DFT results

Q: What does PBEsol on r2SCAN geometries give for Ga_Mo in a-Mo2C (unweighted average over sites) (remark: not checked against measurements; a learned potential made the glass)?
A: The substitution energy (against bulk Ga and bulk Mo) is 0.42 eV.

Q: What does BEEF-vdW on rescaled rev-vdW-DF2 geometries give for substitutional Ta at the Co site 3.8 Å below the Co/Si-terminated CoSi2(110) surface (remark: the same calculation in rev-vdW-DF2 missed its lab check on pure metals; metastable, as the impurity lies lower away from the site)?
A: The substitution energy (Ta taken from solid Ta, Co returned to ferromagnetic solid Co) is 2.24 eV.